Calculated properties

DFT (LDA) run on tetragonal Al2 C1 Te1 (P-4m2) finished: V/N = 18.1 Å³/atom
DFT (r2SCAN) run on hexagonal Ga2 Ir3 Sr1 (P6/mmm) finished: incompressibility = 165 GPa
HISS+SOC run on CuIn4AlSe8 (P-42m) finished: electron effective mass m* = 0.17 mₑ
hybrid DFT (HSE06) run on orthorhombic Nb1 Ru2 Ta2 W1 (Cmmm), at 10 GPa finished: min. optical phonon freq. at Γ (imag. as negative) = 108.4 cm⁻¹
PET-OMat-S (machine-learned potential) run on hexagonal Ba2 Ga3 Si1 (P6/mmm) finished: V/N = 28.4 Å³/atom
DFT (PBEsol) run on rhombohedral Cd1 In4 P4 S1 (R3m) finished: min. optical phonon freq. at Γ (imag. as negative) = 35.67 cm⁻¹
DFT (PBEsol) run on orthorhombic Rh1 Ta5 (Cmmm) finished: computed band gap = 0.00 eV
DFT (r2SCAN) run on Ga3Al2P2N3 (R3m) finished: V/N = 14.4 Å³/atom
DFT (PBEsol) run on monoclinic Au1 Ga1 S2 (Cc) finished: formation enthalpy = -0.42 eV atom⁻¹
hybrid DFT (HSE06) run on tetragonal Cs3 Na4 Rb1 Se2 Te2 (I4mm) finished: computed band gap = 2.82 eV
hybrid DFT (HSE06) run on Cd5OSe4 (I-4m2) finished: V/N = 25.7 Å³/atom
DFT (PBEsol) run on tetragonal Ru4 Ti1 Y3 (P4/mmm) finished: min. optical phonon freq. at Γ (imag. as negative) = 51.17 cm⁻¹, e-ph resistivity at 300 K (I ∥ ab) = 8.539 μΩ·cm, ρ_ph(300 K) along c = 13.82 μΩ·cm, electron-phonon coupling strength λ = 0.273, electronic mean free path at T = 300 K = 11.31 nm
PBEsol+SOC run on rhombohedral Gd1 O2 Sc1 (R-3m) finished: magnetization M = 1.73 μ_B/atom
hybrid DFT (HSE06) run on cubic Ba3 Cl8 Sr1 (Pm-3m) finished: computed band gap = 6.34 eV
hybrid DFT (HSE06) run on tetragonal Fe1 Pd2 Ru1 Ti8 (I4/mmm) finished: mean density of states in a window of roughly ±0.4 eV centred on E_F = 0.549 states/eV per atom
vdW-DF-C09 run on ZrTiCl5F (I4mm) (remark: not the ground state) finished: magnetization M = 0.25 μ_B/atom
DD-RSH-CAM run on tetragonal Bi1 K1 Sr1 (P4/nmm) finished: computed band gap = 1.45 eV
AM05 run on D019 Ti3In (P63/mmc) finished: formation enthalpy = -0.17 eV atom⁻¹
PBEsol+D3(BJ) run on In4As3Bi (P-43m) finished: formation enthalpy = -0.04 eV atom⁻¹
DFT (r2SCAN) run on tetragonal Ba3 Ca1 S4 (P4/mmm) (remark: doubtful) finished: hole conductivity effective mass (directional harmonic mean) = 0.632 mₑ
optB88-vdW run on monoclinic Mo1 S3 Se1 W1 (Cm) (remark: doubtful: it includes the strain energy of another functional's geometry) finished: E_mix (ref. MoWSe₄ and MoWS₄, both P-6m2) = 2.073 meV/atom
DFT (PBEsol) run on orthorhombic Hf1 Mn1 Nb2 (Immm) finished: incompressibility = 179 GPa
DFT (PBEsol) run on monoclinic Se1 Sr6 Te5 (C2/m) finished: static dielectric constant κ = 11.8
PET-OMat-S+D3(BJ) (machine-learned potential) run on monoclinic Bi1 Lu1 O4 (P2/c) (remark: without LO-TO splitting) finished: top zone-centre optical mode = 628 cm⁻¹